Computed values

crystal, symmetry, method, result
triclinic C₁₀H₁₀Br₄Cl₂N₂O₂U, "P1̄, no. 2", r2SCAN+rVV10, mean Bader charge (N) -1.34 e; mean Bader charge (H) 0.22 e; mean Bader charge (U) 2.77 e; mean Bader charge (C) 0.24 e; mean Bader charge (O) -0.94 e; mean Bader charge (Br) -0.63 e
monoclinic CaAlCl₅, "C2/c, no. 15", r2SCAN+rVV10, theoretical least direct gap 5.68 eV
orthorhombic ordered RhSb₀.₅As₀.₅, "Pmn2₁, no. 31", r2SCAN, states at Fermi level with spin-orbit coupling 0.39 per eV per atom
tetragonal La₂PdAl₇, "I4₁md, no. 109", r2SCAN, bulk modulus 82 GPa
orthorhombic Y₂CoPtAl₄, "Amm2, no. 38", r2SCAN, absorption of a small sphere in water (400 to 700 nm) 17 μm²/μm³; absorption of a small sphere in water (700 to 1350 nm) 5.6 μm²/μm³
orthorhombic Ca₃Ga₂Si₂, "Immm, no. 71", r2SCAN, mean Bader charge (Ca) 1.37 e; mean Bader charge (Ga) -0.64 e; mean Bader charge (Si) -1.42 e
monoclinic LaPt₂Sb₂, "P2₁/m, no. 11", r2SCAN, mean Bader basin volume (La) 22.9 Å³; mean Bader basin volume (Pt) 24.1 Å³; mean Bader basin volume (Sb) 22.0 Å³
tetragonal BaSc₂Bi₂O, "P4/mmm, no. 123", r2SCAN+rVV10, nearest neighbours (Sc–O) 2.19 Å; nearest neighbours (Sc–Bi) 3.04 Å; nearest neighbours (Ba–Bi) 3.65 Å
orthorhombic V₅W₃, "Cmmm, no. 65", r2SCAN, colour CIELAB (L*) 80; colour CIELAB (a*) 0.00; colour CIELAB (b*) 2; colour CIELAB (C*) 2
Nb5W4Mo, P4/mmm, r2SCAN, unscreened plasma energy of free electrons 7.87 eV; least unscreened plasma energy over polarisations 7.41 eV; lowest plasmon 12.24 eV; plasmonic quality −ε1/ε2 at 633 nm 0.24; sunlight absorbed by an opaque piece 33 %; daylight through a 10 nm film 22 %
tetragonal HfCu₄Si₂, "P4₂/mnm, no. 136", r2SCAN, interband ε2 (0.5 eV) 63; interband ε2 (0.75 eV) 47; interband ε2 (1 eV) 37; interband ε2 (1.25 eV) 30; interband ε2 (1.5 eV) 20; interband ε2 (2 eV) 15
orthorhombic CaCuP₂, "Fmm2, no. 42", r2SCAN, permittivity at 633 nm (ε1) -0.28; permittivity at 633 nm (ε2) 6.1
Ni2InGa5, Immm, r2SCAN, states at the Fermi level 0.32 per eV per atom
triclinic C₂₆H₃₄O₈, "P1, no. 1", r2SCAN+rVV10, "electrons per atom (filled shells, C 2p) 2.7; band centre from the valence band top (filled shells, C 2p) -5.05 eV; electrons per atom (filled shells, H 1s) 0.7; band centre from the valence band top (filled shells, H 1s) -5.04 eV; electrons per atom (filled shells, O 2p) 4.5; band centre from the valence band top (filled shells, O 2p) -4.21 eV"
orthorhombic Pu₂ClF₆, "Immm, no. 71", r2SCAN+U, states at the Fermi level 0.67 per eV per atom
La6MgRu2, C2/m, r2SCAN, plasma frequency 2.22 eV; rms Fermi velocity 3.07 ×10⁵ m/s; resistivity times mean free path 31.8 ×10⁻¹⁶ Ω m²; lowest plasma frequency 1.86 eV; highest plasma frequency 2.77 eV; resistivity times mean free path along best axis 21.7 ×10⁻¹⁶ Ω m²
triclinic C₆H₄BF₃O₂, "P1̄, no. 2", r2SCAN+rVV10, elastic constant (C11) 17.5 GPa; elastic constant (C12) 12.1 GPa; elastic constant (C13) 13.0 GPa; elastic constant (C22) 36.5 GPa; elastic constant (C23) 1.9 GPa; elastic constant (C33) 42.2 GPa
Sr2Rh12Si7, P-6, r2SCAN, width of hyperbolic range 0.00 eV; mean interband ε2 from 800 to 2500 nm 43
cubic VCoNiZn, "F4̄3m, no. 216", r2SCAN + SOC, spin magnetisation 0.50 T
NbV2Mo, Pmma, r2SCAN, reflectance (450 nm) 56 %; reflectance (550 nm) 59 %; reflectance (633 nm) 62 %; reflectance (650 nm) 63 %
hexagonal FrNiI₃, "P6₃/mmc, no. 194", r2SCAN+U+rVV10, net moment 0.00 μB/atom
monoclinic ZnCo₄O₈, "C2/m, no. 12", r2SCAN+U, electron density of states mass 7.9 m_e; effective density of conduction states at 300 K 5.5e+20 per cm³; distance to the next conduction band of its spin 0.43 eV; hole mass 2.5 m_e; hole density of states mass 2.6 m_e; effective density of valence states at 300 K 1e+20 per cm³
monoclinic Y₅SiTe₅, "C2/m, no. 12", r2SCAN+rVV10, mean Bader charge (Y) 1.77 e; mean Bader charge (Si) -2.16 e; mean Bader charge (Te) -1.33 e
PdPtAuB, R3m, r2SCAN, "electrons per atom (filled shells, B 2p) 2.4; band centre from the Fermi level (filled shells, B 2p) -5.35 eV"
MnNi2P, Pnma, r2SCAN, quadrupole coupling size (Ni) 14.3 MHz; highest NQR line (Ni) 7.27 MHz; field gradient Vzz (P) 1.46 ×10²¹ V/m²; field gradient's asymmetry (P) 0.56
triclinic C₁₂H₁₀Cl₂N₆O₈, "P1̄, no. 2", r2SCAN+rVV10, mean Bader basin volume (C) 9.6 Å³; mean Bader basin volume (H) 4.8 Å³; mean Bader basin volume (O) 16.5 Å³; mean Bader basin volume (N) 13.3 Å³; mean Bader basin volume (Cl) 5.5 Å³
Cs5RbH6, C2/m, r2SCAN + SOC, valence spin splitting 0.00 meV; valence spin splitting coefficient α 0.00 eV Å; conduction spin splitting 0.00 meV; conduction spin splitting coefficient α 0.00 eV Å
cubic Sc₃GeC, "Pm3̄m, no. 221", r2SCAN, nearest neighbours (Sc–C) 2.22 Å; nearest neighbours (Sc–Ge) 3.13 Å
orthorhombic Y₆Ru₅In, "Cmmm, no. 65", r2SCAN, theoretical band gap 0.00 eV
PdAu14As, Amm2, r2SCAN, mean Bader basin volume (Pd) 15.8 Å³; mean Bader basin volume (Au) 17.6 Å³; mean Bader basin volume (As) 16.5 Å³
BaMg2PtAl, P4/mmm, r2SCAN, unscreened plasma energy of free electrons 2.36 eV; lowest plasmon 10.43 eV; sunlight absorbed by an opaque piece 53 %; daylight through a 10 nm film 24 %; width of hyperbolic range 0.00 eV; mean interband ε2 from 800 to 2500 nm 14
rhombohedral Pd₄Al₃Si, "R3, no. 146", r2SCAN, states at the Fermi level per eV per atom of its element (Pd 4d) 0.13; states at the Fermi level per eV per atom of its element (Al 3p) 0.19; states at the Fermi level per eV per atom of its element (Si 3p) 0.19